First-principles data

Within ωB97M-V/SMD//B3LYP-D4, the reaction in water with HF and Sn(OH)3(OSi(OH)3) as reactants and Si(OH)4 and SnF(OH)3 as products (non-ionized species at 1 mol·L⁻¹ in pure water, solvent not modeled explicitly) (remark: checked against only a few measurements; the continuum hydrates HF too weakly) is found to have a Gibbs energy of reaction at 25 °C of -30.5 kJ/mol and an electronic energy of reaction of -14.9 kJ/mol.
the aqueous reaction H2O + SiH2(OH)(OSiH3) → SiH2(OH)2 + SiH3(OH) (undissociated molecules at 1 mol/L in pure water, no explicit solvent) was studied in ωB97M-V/SMD//B3LYP-D4 (remark: checked against only a few measurements), where its Gibbs energy of reaction at 25 °C equals 5.0 kJ/mol and its electronic energy of reaction equals 17.2 kJ/mol.
the aqueous reaction H2O + SiH(OH)(PH2)(SiH3) → Si(OH)2(PH2)(SiH3) + H2 (undissociated molecules at 1 mol/L in pure water, no explicit solvent) was studied in PBE0-D3(BJ)/SMD//B3LYP-D4 (remark: checked against only a few measurements), where its Gibbs energy of reaction at 25 °C equals -71.3 kJ/mol.
the aqueous reaction HOOCCOOH + Sn(OH)3(OIn(OH)2(H2O)) → In(OH)2(OC(O)(C(O)(OH)))(H2O) + Sn(OH)4 (non-ionized species at 1 mol·L⁻¹ in pure water, solvent not modeled explicitly) was studied in ωB97M-V/SMD//B3LYP-D4 (remark: checked against only a few measurements), where its Gibbs energy of reaction at 25 °C equals -42.1 kJ/mol and its electronic energy of reaction equals -29.0 kJ/mol.
Within PBE0-D3(BJ)/SMD//B3LYP-D4, the reaction between H2O and Ti(OH)3(OTi(OH)3) in water yielding two equivalents of Ti(OH)4 (non-ionized species at 1 mol·L⁻¹ in pure water, solvent not modeled explicitly) (remark: checked against only a few measurements) is found to have a Gibbs energy of reaction at 25 °C of 14.3 kJ/mol.
Within r²SCAN-D4/SMD//B3LYP-D4, the solution-phase reaction H2O + InCl2(SbH2)(H2O) → InCl2(OH)(H2O) + SbH3 (solvent: water) (non-ionized species at 1 mol·L⁻¹ in pure water, solvent not modeled explicitly) (remark: checked against only a few measurements) is found to have a Gibbs energy of reaction at 25 °C of 67.6 kJ/mol.
Within DLPNO-CCSD(T)/CBS//B3LYP-D4 plus ωB97M-V/SMD solvation, the solution-phase reaction HF + Si(NH2)3(NHSiH3) → SiH3(NH2) + SiF(NH2)3 (solvent: water) (non-ionized species at 1 mol·L⁻¹ in pure water, solvent not modeled explicitly) (remark: checked against only a few measurements; the continuum hydrates HF too weakly) is found to have a Gibbs energy of reaction at 25 °C of -83.0 kJ/mol.
Within ωB97M-V/SMD//B3LYP-D4, H3PO4 + Si(OH)2(SiH3)2 → Si(OH)2(SiH3)(OP(O)(OH)2) + SiH4 in water (non-ionized species at 1 mol·L⁻¹ in pure water, solvent not modeled explicitly) (remark: checked against only a few measurements) is found to have a Gibbs energy of reaction at 25 °C of -124.8 kJ/mol and an electronic energy of reaction of -127.0 kJ/mol.
Within r²SCAN-D4/SMD//B3LYP-D4, the aqueous reaction H3PO4 + Ge(OH)3(OGeF(OH)2) → P(O)(OH)2(OGeF(OH)2) + Ge(OH)4 (undissociated molecules at 1 mol/L in pure water, no explicit solvent) (remark: checked against only a few measurements) is found to have a Gibbs energy of reaction at 25 °C of 2.9 kJ/mol.
Within ωB97M-V/SMD//B3LYP-D4, the aqueous reaction H3PO4 + Hf(NH2)3(NHHf(NH2)3) → Hf(NH2)4 + P(O)(OH)2(OHf(NH2)3) (non-ionized species at 1 mol·L⁻¹ in pure water, solvent not modeled explicitly) (remark: checked against only a few measurements) is found to have a Gibbs energy of reaction at 25 °C of -143.4 kJ/mol and an electronic energy of reaction of -151.0 kJ/mol.
Within ωB97M-V/SMD//B3LYP-D4, the aqueous reaction NH2OH + SiH2(GeH3)2 → SiH2(GeH3)(ONH2) + GeH4 (undissociated molecules at 1 mol/L in pure water, no explicit solvent) (remark: checked against only a few measurements) is found to have a Gibbs energy of reaction at 25 °C of -50.9 kJ/mol and an electronic energy of reaction of -45.2 kJ/mol.
the aqueous reaction H2O + SiCl(OH)(OSiH3)2 → HCl + Si(OH)2(OSiH3)2 (undissociated molecules at 1 mol/L in pure water, no explicit solvent) was studied in ωB97M-V/SMD//B3LYP-D4 (remark: checked against only a few measurements), where its Gibbs energy of reaction at 25 °C equals -13.1 kJ/mol and its electronic energy of reaction equals 1.4 kJ/mol.
Within PBE0-D3(BJ)/SMD//B3LYP-D4, the solution-phase reaction HF + GeH2F(GeH3) → GeHF2(GeH3) + H2 (solvent: water) (non-ionized species at 1 mol·L⁻¹ in pure water, solvent not modeled explicitly) (remark: checked against only a few measurements; the continuum hydrates HF too weakly) is found to have a Gibbs energy of reaction at 25 °C of -36.1 kJ/mol.
Within ωB97M-V/SMD//B3LYP-D4, the step [In(OH)3(NH2)]⁻ + H2O → [In(OH)4]⁻ + NH3 in aqueous medium (non-ionized species at 1 mol·L⁻¹ in pure water, solvent not modeled explicitly) (remark: checked against only a few measurements) is found to have a Gibbs energy of reaction at 25 °C of -46.3 kJ/mol and an electronic energy of reaction of -36.2 kJ/mol.
the transformation of Si(CH3)3(OSi(OH)3) into Si(CH3)3(OC(O)(CH3)) by aqueous CH3COOH with release of Si(OH)4 (non-ionized species at 1 mol·L⁻¹ in pure water, solvent not modeled explicitly) was studied in LC-ωPBE-D3(BJ)/SMD//B3LYP-D4 (remark: checked against only a few measurements), where its Gibbs energy of reaction at 25 °C equals 19.0 kJ/mol.
Within DLPNO-CCSD(T)/CBS//B3LYP-D4 plus ωB97M-V/SMD solvation, the aqueous reaction H11N7Si4 (SMILES N[Si]12N[SiH]3N[SiH](N[SiH](N3)N1)N2) + H2O → H13N7OSi4 (SMILES N[SiH]1N[SiH]2N[SiH](N1)N[Si](N)(O)N2) (undissociated molecules at 1 mol/L in pure water, no explicit solvent) (remark: checked against only a few measurements) is found to have a Gibbs energy of reaction at 25 °C of -81.8 kJ/mol.